First-principles data

| compound | space group | theory | result |
|---|---|---|---|
| CuKRbCl$_{4}$ | P2$_{1}$/m, No. 11 | r2SCAN+rVV10 | volume 27.4 Å³ per atom |
| Bi$_{2}$Hg | I4/mmm, No. 139 | r2SCAN+rVV10 | reflectance (450 nm) 66 %; reflectance (550 nm) 77 %; reflectance (633 nm) 77 %; reflectance (650 nm) 76 % |
| Ir$_{4}$La$_{3}$P$_{4}$ | Immm, No. 71 | DFT (r2SCAN) | mean interband ε2 from 800 to 2500 nm 19 |
| Ag$_{4}$Pd$_{2}$Sc$_{3}$ | C2/c, No. 15 | DFT (r2SCAN) | nearest neighbours (Sc–Pd) 2.70 Å; nearest neighbours (Pd–Ag) 2.82 Å |